Q: What does N12 give for As3Cs2PRu4 (Amm2)?
A: The density of states within about 0.2 eV of the Fermi level is 0.564 states/eV per atom.

Task: estimate the r²SCAN result for LaMnNP (P4/nmm) (+3% biaxial strain in the (001) plane).
Answer: density of states within about 0.2 eV of the Fermi level 0.166 states/eV per atom, spin polarisation near the Fermi level 17.53 % and largest spin moment on one atom 1.991 μB

Task: estimate the GGA-PBEsol result for C3MoTa3W2 (P3m1).
Answer: density of states within about 0.2 eV of the Fermi level 0.322 states/eV per atom, shear modulus (Hill average) 163.2 GPa, Young's modulus (Hill average) 413.4 GPa, elastic constant C11 521.9 GPa, elastic constant C12 163.8 GPa and elastic constant C13 187.3 GPa

Q: What does GGA-PBEsol give for Ag8TaZr (C2/m)?
A: The volume is 17 Å³/atom.

Task: estimate the GGA-PBEsol result for Fe4PdPt (F-43m).
Answer: energy of formation 0.0 eV/atom

Q: What does PET-OMat-S (machine-learned potential) give for Mo2Si3 (P-4c2)?
A: The volume is 16 Å³/atom.

Task: estimate the r²SCAN result for Ag6CaSb2 (P4/mmm).
Answer: density of states within about 0.2 eV of the Fermi level 0.312 states/eV per atom, elastic constant C12 40.15 GPa and elastic constant C13 60.59 GPa

Q: What does r2SCAN+D3(BJ) give for AsSeCl (P21/m)?
A: The energy of formation is -0.4 eV/atom.

Task: estimate the GGA-PBEsol result for Ga2Pt3 (P-3m1).
Answer: density of states within about 0.2 eV of the Fermi level 0.432 states/eV per atom

Q: What does DD-r2SCANH give for BeCd2Te3 (Cmc2_1)?
A: The computed smallest direct gap is 2.518 eV and the median energy of the optical transitions is 5.465 eV.

Q: What does GGA-PBEsol give for As2O3 (P6_3mc)?
A: The density is 5.479 g/cm³, the mean distance to the nearest neighbour is 1.874 Å, the lattice constant a is 6.975 Å, the lattice constant c is 5.692 Å and the mean distance from the As site to its first shell of neighbours is 2.262 Å.
In experiments on As2O3 (phase not stated), the density is 3.86 g/cm³ (printed as specific gravity).

Task: estimate the r²SCAN result for ordered AlAs0.4Sb0.6 (R-3m) (-2% uniaxial deformation along [0001]).
Answer: mean transverse strain 0.626 %